Computed values

compound & symmetry & system & functional & remark & result \\
\hline
rutile (titanium dioxide) & - & Cu dopant on a Ti site (CuTi), N↑ − N↓ equivalent to 3 μB at q = 0 and 2 μB at q = -1 & HISS & the same atoms are lower as another defect; depends on the cell's size; the host also self-traps holes; such values missed their lab check & Franck-Condon photoionization energy for hole release from charge 0 2.14 eV \\
(101) surface of α-cristobalite SiO$_2$ with 4.9 Q³ silanols/nm² & - & band of the twist of SiH2 bonded to N and O (one mode per cell) at the reacting site after the step O-SiMe3* + SiH2(NEt2)2 → O-SiH2(NEt2)* + SiMe3(NEt2) (earlier: SiMe3(NMe2) binds at O-H and loses NMe2 as HNMe2), lateral cell size 1.6 nm² & rev-vdW-DF2 & such values missed their lab check in r2SCAN+rVV10; the product may have lower forms & vibrational frequency in the harmonic approximation 740 cm-1 \\
vacancy on the Si site near the interface of HfO$_2$/SiO$_2$ on Si$_{0.75}$Ge$_{0.25}$(001) pseudomorphic to Si & - & Si$_{0.75}$Ge$_{0.25}$ side of interface 4 (lower (001) face, against SiO$_2$), 4.5 Å deep, coordinated by 1 Ge + 3 Si & HSE06 & one site in one model & net spin polarization N↑ − N↓ in charge state -1 1 Bohr magnetons; shortest interatomic distance across the vacant site, Si-Ge, for charge state q = -1 2.93 Å; largest atomic Hirshfeld spin population, on Si, charge state -1 0.29 Bohr magnetons \\
reaction Ni(EtCp)2* → Ni(EtCp)* + (EtCp)* on Ni(111) & - & - & harmonic transition-state theory on RPBE//rev-vdW-DF2 & only an estimate, as no saddle converged; the reactant is unbound in this method, so this means little & log10 k$_f$(200 °C) in s⁻¹ 1.9; log10 k$_f$(300 °C) in s⁻¹ 3.7; log10 k$_f$(400 °C) in s⁻¹ 4.9 \\
adsorbate-free Co(0001) & - & N atom (in C5H16NSi2; bonded to H and 2 Si, and to Co of the surface) of reacted SiMe3(NHSiMe3) (split into C5H16NSi2 (on Co) and CH3 (on Co)), surface coverage 0.68 nm⁻² & r²SCAN+rVV10 & other products may be lower & bonded N–H distance 1.02 Å; minimum N–Si bond length 1.78 Å; longest N–Si bond length 1.81 Å; nitrogen–cobalt bond distance to the surface 2.13 Å; height relative to the topmost heavy atom of the surface before adsorption 2.4 Å \\
pristine monoclinic HfO$_2$(001) & - & surface Hf atom (bonded to 6 O, and to F of the adsorbate; 1.2 Å below the adsorbate-free surface's top heavy atom) beside reacted MoF6 (split into F4Mo (on Hf and O) and 2 × F (on Hf)), surface coverage 0.95 nm⁻² & r²SCAN ΔSCF on r²SCAN+rVV10 geometries & its lab check passed, but had no case like this; the surface is metastable, as it has a lower form; other products may be lower; less sure for a transition metal in a compound & hafnium 4f7/2 core-electron binding energy shift (ΔCEBE) from the same level in the substrate 0.42 eV; Hf 4f7/2 initial-state shift vs. the substrate line 0.25 eV; final-state contribution to the Hf 4f7/2 core-level shift relative to the substrate peak 0.17 eV \\
O vacancy with added Cl near the interface of nitrided SiO2 on the polar faces of 4H-SiC & - & 0.9 Å inside the nitrided a-SiO$_2$ layer from interface 1, the (0001) Si face of 4H-SiC & TASK & one site in one model; one charge is only metastable; the same calculation in HSE06 missed its lab check & position of the 0/-1 charge transition level relative to the valence-band maximum of 4H-SiC 3.10 eV \\
C diffusion along the Σ19 (331)[1-10] symmetric tilt grain boundary in fcc Cu & - & - & RPBE & the same calculation in r2SCAN missed its lab check & activation energy Q for diffusion parallel to [1$\bar{1}$0], incl. any defect formation 0.32 eV; activation energy Q for diffusion parallel to [11$\bar{6}$], incl. any defect formation 1.29 eV; change in diffusion activation energy from bulk to boundary (direction of lowest activation energy) -0.74 eV; Q$_{gb}$,min − Q$_{bulk}$ + E$_{seg}$ -1.38 eV \\
a-In$_2$O$_3$ & - & In atom (bonded to 6 O; 3.50 Å from the defect) at an O vacancy (charge 0; the missing O was bonded to 4 In; nearest metals In at 2.0 Å, In at 2.1 Å, In at 2.3 Å, In at 2.8 Å and In at 3.4 Å) & LAK on r²SCAN geometries & such values missed their lab check, which had only other elements; a learned potential made the glass; the structure isn't a minimum in HSE06; it may ionize in a larger cell & QCC C_Q for In-115 122 MHz \\
an O vacancy near the interface of HfO2/SiO2 on Si(001) (model 2) & - & 2.4 Å into the amorphous SiO2 from interface 3, the second interface of SiO2 with HfO2, at a site bonded to 2 Si, Fermi level at the VBM of Si, against O2 molecules & r²SCAN & one site in one model; not checked against measurements & ΔE$_f$, charge state +2 7.67 eV; ΔE$_f$, charge state 0 5.90 eV \\
B1 magnesium oxide & - & Zn dopant on a Mg site (ZnMg), charge +1, spin 1/2, about D2h symmetry, nucleus: Mg with 6 O at 2.06 to 2.23 Å, 2.23 Å from the atom with the most spin, mean of 2 alike & PBEsol on HSE06 geometries & not a gapped ground state in this method; the isotropic part lacks core polarization & A$_{iso}$(²⁵Mg) 0.57 MHz; ²⁵Mg axial hyperfine parameter b (A∥ = a + 2b) -0.20 MHz \\
H transfer from adsorbed SiH$_3$N(CH$_3$)$_2$ to the Mo/Si-terminated tetragonal MoSi$_2$(110) surface to give SiH$_2$N(CH$_3$)$_2$* and H* & - & - & optB88-vdW//rev-vdW-DF2 & the same calculation in rev-vdW-DF2 missed its lab check & transition-state energy relative to the adsorbed reactant 0.22 eV; transition-state energy referenced to the vapour-phase reactant -1.49 eV \\
F_1 on Au(111) & - & - & PBEsol & not checked against measurements & energy of adsorption from the free atom (negative for stable adsorption) -3.184 eV \\
reaction Si$_2$H$_6$* + Cl* → SiH$_3$SiH$_2$* + HCl* on Si-terminated CoSi$_2$(111) precovered with 9.0 Cl per nm² & - & simulation cell of 1.12 nm² in the surface plane & harmonic transition-state theory on r²SCAN+rVV10//rev-vdW-DF2 & the same calculation in rev-vdW-DF2 missed its lab check on clean surfaces' barriers; the surface itself rearranges; the layer rearranges into a higher form than its reference, and a lower one may exist; the barrier may be too high, as the path starts above the reactants' lowest state; may include a further rebuilding of the surface & log10 of the forward rate coefficient in s⁻¹ per surface site at 200 °C, for unit coverages of the reactants -11.5; log10 of the forward rate coefficient in s⁻¹ per surface site at 300 °C, for unit coverages of the reactants -7.5; log10 of the forward rate coefficient in s⁻¹ per surface site at 400 °C, for unit coverages of the reactants -4.7 \\
reaction Ru(cymene)(chd)* → Ru(cymene)* + chd* on Ru(0001) precovered with 5.7 NH per nm² & - & 1.59 nm² cell, chd: 1,3-cyclohexadiene, cymene: p-cymene & RPBE//rev-vdW-DF2 & the barrier may be too high, as the path starts above the reactants' lowest state; the clean surface's value is doubtful; it binds differently on the clean surface & change in transition-state energy from the clean surface, with both energies relative to the gas 2.06 eV \\
silicon carbodiimide nitride (Si$_2$CN$_4$) & Aea2, No. 41 & Al dopant on a C site (AlC) & r²SCAN with HSE06 band edges & the carriers may be the host's own; the host's gap may be too narrow; this method missed its lab check & transition level ε(0/1-) measured from the VBM 2.37 eV; transition level ε(0/1-) measured down from the CBM 3.41 eV \\
fluorine-modified germanium (100) (starting surface: clean, p(2×2) asymmetric dimers, amount added: 3.1 atoms/nm²) & - & recoil ejection of F from the surface, outermost F atom with 1 F-Ge bond to the surface, 5.156 eV recoil along the outward surface normal, 1.28 nm² cell, 0 K, single trajectory & r²SCAN molecular dynamics & - & F height change z(7.82 fs) − z(0) 0.53 Å; F height change z(17.45 fs) − z(0) 1.06 Å; F height change z(29.91 fs) − z(0) 1.58 Å; F height change z(42.61 fs) − z(0) 2.02 Å; F height change z(60.23 fs) − z(0) 2.54 Å \\
wurtzite GaN co-doped with Sr (25% of cation sites) and Ge (25% of cation sites) & - & zero pressure, one Ga$_{24}$Sr$_{12}$Ge$_{12}$N$_{48}$ SQS & HSE06 on r²SCAN+rVV10 geometries & this method missed its lab check & theoretical band gap E$_g$ (counting any defect levels) 1.33 eV \\
gaseous GeF4(py) & - & name: tetrafluoro(pyridine)germanium & binary-encounter-Bethe (BEB) theory on G0W0 levels//ωB97X-D3(BJ) & not checked against measurements & k$_{ion}$ (Maxwellian electrons, k$_{BT}$ = 2 eV) 1.6e-16 m³/s; k$_{ion}$ (Maxwellian electrons, k$_{BT}$ = 3 eV) 1.8e-15 m³/s; k$_{ion}$ (Maxwellian electrons, k$_{BT}$ = 5 eV) 1.5e-14 m³/s; k$_{ion}$ (Maxwellian electrons, k$_{BT}$ = 10 eV) 1e-13 m³/s \\
homogeneous gas reaction in which SiF$_2$(CH$_2$CH$_3$)$_2$ and Zn(C$_2$H$_5$)$_2$ swap ligands to yield SiF(CH$_2$CH$_3$)$_3$ and Zn(C$_2$H$_5$)F & - & - & ωB97M-V//ωB97X-D3(BJ) & not checked against measurements & enthalpy change of the reaction at 298 K 38.9 kJ/mol; Δ$_r$G(100 °C, 1 bar) 42.8 kJ/mol; Δ$_r$G(200 °C, 1 bar) 43.6 kJ/mol; Δ$_r$G(300 °C, 1 bar) 44.5 kJ/mol; Δ$_r$G(400 °C, 1 bar) 45.3 kJ/mol \\
Ge:Be (Fd-3m, [Be] = 6.8×10²⁰ cm⁻³, 1.56% of Ge sites) & - & neutral impurities periodically arranged on sites of -43m symmetry, cell dimensions from r2SCAN for the undoped crystal & r²SCAN & not checked against measurements & mean nearest-neighbour distance of beryllium 2.265 Å; Be displacement from the substitutional site 0.00 Å; average nearest-neighbor distance of the replaced atom in the undoped crystal 2.458 Å \\
pristine (0001) facet of hexagonal-phase La$_2$O$_3$ & - & N atom (bonded to 2 O and La of the surface) of reacted NF3 (split into NO (with O from the slab, on La and O) and 3 × F (on La)), surface coverage 0.83 nm⁻² & HSE06 ΔSCF on r²SCAN+rVV10 geometries & not checked against measurements; other products may be lower; a little less sure, as it converged slowly & N 1s chemical shift referenced to the nitrogen atom bonded to 3 F in the free NF$_3$ molecule -6.55 eV \\
near-interfacial O vacancy in the HfO$_2$/GaAs(001) heterostructure (Ga-terminated substrate) & - & 0.1 Å into the GaAs from interface 1, the upper cation-terminated (001) face of GaAs against HfO2, total charge 0, reaction: the O vacancy + H2 → 2 H on its cations & r²SCAN & one path at one site in one model; not checked against measurements & forward barrier height 1.45 eV \\
bare C54-TiSi2(001) & - & C atom (bonded to O and Mo, and to Ti of the surface) of intact adsorbed Mo(CO)6, coverage 0.64 per nm² & RPBE ΔSCF on r²SCAN+rVV10 geometries & its lab check passed, but had no case like this; the thin slab distorts; the surface is metastable, as it has a lower form; at best metastable, as a reacted form is lower & C 1s BE (vs. E$_F$, one-point calibration to experiment) 285.45 eV \\